DFT results

[HISS] V_O near the Si2N2O/Si(001) interface, 1.8 Å deep in the a-Si2N2O layer measured from interface 2, bonded to 2 Si (remark: one site in one model; the defect moves or rebonds away from this site; its rebonding leaves an atom further out short of a bond; the same calculation in HSE06 missed its lab check): defect level (+1/0) above E_V of silicon = 0.95 eV
[DFT-r2SCAN] a Si dangling bond (backed by two N and one O) with As in place of the Si near the interface of Si4O5N2 on Si(001), 1.9 Å into the amorphous Si4O5N2 from interface 1 (remark: one site in one model; one charge is only metastable; the same calculation in HSE06 missed its lab check): defect level (0/-1) above E_V of silicon = 1.71 eV